Within r2SCAN meta-GGA, Ta4NiGe (space group I422) is found to have a permittivity at 633 nm (ε1) of 3.1 and a permittivity at 633 nm (ε2) of 19.
Sn<sub>2</sub>Rh<sub>3</sub>La (space group P6/mmm, no. 191) was studied in r2SCAN meta-GGA, where its permittivity at 633 nm (ε1) equals -8.3 and its permittivity at 633 nm (ε2) equals 16.
Ba3AuO (space group C2/m) was studied in r2SCAN+rVV10, where its permittivity at 633 nm (ε1) equals -2.0 and its permittivity at 633 nm (ε2) equals 7.8.
Within r2SCAN meta-GGA, Ga<sub>3</sub>In<sub>2</sub>Zn<sub>2</sub> (space group C2/m, no. 12) is found to have a permittivity at 633 nm (ε1) of -47 and a permittivity at 633 nm (ε2) of 25.
Within r2SCAN meta-GGA, TiHfSc (space group P-6m2, no. 187) is found to have a permittivity at 633 nm (ε1) of 7.9 and a permittivity at 633 nm (ε2) of 26.
NiAuZn (space group Cm) was studied in r2SCAN meta-GGA, where its permittivity at 633 nm (ε1) equals -5.4 and its permittivity at 633 nm (ε2) equals 18.
Within r2SCAN meta-GGA, SnPdSc<sub>4</sub>O (space group Cmcm, no. 63) is found to have a permittivity at 633 nm (ε1) of 5.4 and a permittivity at 633 nm (ε2) of 20.
CuBa<sub>2</sub>AsP (space group Cmc2<sub>1</sub>, no. 36) was studied in r2SCAN+rVV10, where its permittivity at 633 nm (ε1) equals 5.4 and its permittivity at 633 nm (ε2) equals 7.2.
Cu<sub>5</sub>Rh<sub>2</sub> (space group C2/c, no. 15) was studied in r2SCAN meta-GGA, where its permittivity at 633 nm (ε1) equals -11 and its permittivity at 633 nm (ε2) equals 27.
Within r2SCAN meta-GGA, Ni<sub>4</sub>Fe<sub>3</sub>V (space group I4/mmm, no. 139) is found to have a permittivity at 633 nm (ε1) of -7.6 and a permittivity at 633 nm (ε2) of 45.
Bi<sub>2</sub>La<sub>3</sub>S (space group P-3m1, no. 164) was studied in r2SCAN+rVV10, where its permittivity at 633 nm (ε1) equals 8.2 and its permittivity at 633 nm (ε2) equals 8.8.
Within r2SCAN meta-GGA, GaZr<sub>4</sub>Ge<sub>3</sub> (space group Pm, no. 6) is found to have a permittivity at 633 nm (ε1) of 3.4 and a permittivity at 633 nm (ε2) of 18.
Sc4Rh7Si6 (space group Im-3m) was studied in r2SCAN meta-GGA, where its permittivity at 633 nm (ε1) equals 7.7 and its permittivity at 633 nm (ε2) equals 26.
Within r2SCAN meta-GGA, HoLiGe (space group P-62m, no. 189) is found to have a permittivity at 633 nm (ε1) of 12 and a permittivity at 633 nm (ε2) of 22.
Ga<sub>2</sub>Hf<sub>2</sub>Mg (space group P4/mbm, no. 127) was studied in r2SCAN meta-GGA, where its permittivity at 633 nm (ε1) equals -0.42 and its permittivity at 633 nm (ε2) equals 25.
Within r2SCAN meta-GGA, Zn<sub>3</sub>PdZr<sub>2</sub> (space group Fmmm, no. 69) is found to have a permittivity at 633 nm (ε1) of -12 and a permittivity at 633 nm (ε2) of 28.